First-principles data

Within DFT-HSE06, indium-site chromium in tetragonal ordered In0.5Al0.5P (P-4m2) is found to have a closest chromium–phosphorus distance, charge state -2 of 2.46 Å and an off-center distance of the Cr dopant, charge state -2 of 0.02 Å.